DFT results

We ran GFN1-xTB (tight binding) on orthorhombic CoNi$_{2}$Si$_{6}$ (Immm, No. 71) (biaxially strained by -0.5% in the (001) plane) and found that its volume is 14.3 Å³/atom.